Computed values

Calculations on the second transition state in the aqueous oxidation of the Si-Ge bond of SiH(GeH3)(OH)-GeH3 (a cluster model of SiGe) by H2O2 with F⁻ (3 further explicit waters, etchant at 1 mol/L, its parts already together, multistep oxidation; at this point: Ge-O forms, Si-Ge breaks, O-O breaks and 2 H transfers) with ωB97M-V/SMD//B3LYP-D4 yield a Wiberg bond order (WBO) of the silicon–germanium bond to the leaving group of 0.64, an IAO-derived charge of the silicon center of 0.97 e and an intrinsic atomic orbital (IAO) charge of the departing germanium of 0.08 e.
Calculations on the reactant complex of the gas-phase oxidative addition NbCp(CO)3 + SiH2Cl2 → Nb(SiH2Cl)CpCl(CO)3 (singlet) with ωB97X-D3(BJ) yield a relative entropy at 298 K and 1 bar (vs. separated reactants) of -183.1 J/(mol K), an additional inter-reactant Nb–H bond distance of 1.81 angstrom, a MBO(Nb–H) for the additional bond between reactants 1 and 2 of 0.50, an additional inter-reactant C–Si bond distance of 2.55 angstrom, a MBO(C–Si) for the additional bond between reactants 1 and 2 of 0.17 and an additional inter-reactant C–H bond distance of 1.93 angstrom.
With B3LYP-D4/C-PCM, we obtain for the first saddle point for oxidation of the Si-Si bond of Si(SiH₃)₂F-SiH₃, a cluster model of silicon, by H₂SO₅ in water (3 further explicit waters, etchant at 1 mol/L, its parts already together, multistep oxidation; at this point: Si-O forms and H transfer) (remark: the vibrations don't confirm a saddle) a length of the Si–Si bond to the leaving group of 2.363 angstrom, an imaginary frequency magnitude of 21 1/cm, a bond-forming Si–O distance of 1.883 angstrom and an angle θ between the incipient bond and the bond to the leaving group (LG) of 84 °.
Calculations on P migration by the interstitial mechanism in W (Pm-3n) with RPBE + harmonic transition-state theory on rescaled r2SCAN geometries and vibrations (remark: not checked against measurements; most of the impurity would be trapped at vacancies, so a measured diffusivity would be lower) yield a common logarithm of the diffusion constant in m² s⁻¹ at 100 °C of -12.5, a common logarithm of the diffusion constant in m² s⁻¹ at 400 °C of -9.7, a common logarithm of the diffusion constant in m² s⁻¹ at 800 °C of -8.3, an Arrhenius activation energy Ea of diffusion at 400 °C of 0.48 eV and a log10 of the diffusion pre-exponential factor D0 (m²/s) at 400 °C of -6.1.